[transition-state theory on r2SCAN+rVV10] clean Ru(0001) surface, H2 adsorbed on a full inhibitor layer of methanesulfonic acid (bound by MeSO3H → CH3SO3* + ½ H2; 5.7 per nm²), 1.57 nm² surface unit cell (remark: this method missed its lab check on layers' densities and losses; the reference surface relaxed to a lower form): activation energy of non-dissociative desorption at 250 °C (Arrhenius) = 0.68 eV, log10 A (s⁻¹), molecular desorption, 250 °C = 14.8, decadic logarithm of the molecular desorption rate constant in s⁻¹ at 150 °C = 6.8, decadic logarithm of the molecular desorption rate constant in s⁻¹ at 250 °C = 8.3, decadic logarithm of the molecular desorption rate constant in s⁻¹ at 350 °C = 9.4, decadic logarithm of the molecular desorption rate constant in s⁻¹ at 450 °C = 10.1
[ωB97M-V/SMD//B3LYP-D4] aqueous cleavage of the Si-O bond of Si(CH2Cl)(OH)2-OSiH3 (a cluster model of a low-k film or a silane's monolayer) by HF2⁻, with 3 extra explicit water molecules and 1 M etchant, via an associative route (remark: this method missed its lab check): free energy of the pre-reaction complex with respect to the isolated reactants at 25 °C = 13.3 kJ/mol, Gibbs free energy of the first transition state (Si-F bond formation and H transfer) relative to the separated reactants at 25 °C = 51.8 kJ/mol, ΔG(INT) vs. separated reactants (adduct, 25 °C) = 32.7 kJ/mol, G(TS2) − G(separated reactants) for Si–O bond breaking with H transfer at 25 °C = 51.9 kJ/mol, ΔG of the product complex vs. separated reactants (25 °C) = 18.3 kJ/mol
[ωB97M-V/SMD//B3LYP-D4] second intermediate in the aqueous cleavage of the W-O bond of WO2(OH)-OWO2OH (a cluster model of WO3) by HF with H3O⁺, 3 further explicit waters, etchant at 1 mol/L, its parts already together, a path on which the metal first binds the new group; at this point: with the bond whole and a new group other than water on the metal: W-O Wiberg bond order (bond to the leaving group) = 0.55, intrinsic atomic orbital (IAO) charge on the W center = 2.13 e, leaving O atom charge (IAO) = -0.79 e, Wiberg bond index of the newly formed W–F bond = 0.65
[optB86b-vdW] a 5-layer stack of WSe2 in AbA CaC AbA BcB CaC stacking, sites lettered from the bottom, anions in capitals (remark: not checked against measurements): calculated E_g = 1.1 eV